Simulation summary

Within RPBE-D3//r2SCAN+rVV10, SiH4 adsorbed on α-cristobalite SiO2(101) with 2.4 OSiMe3 and 2.4 OH per nm² (coverage 0.61 per nm², intact) (remark: not checked against measurements; one of several forms of this termination) is found to have an adsorption energy (negative if bound) of -0.24 eV.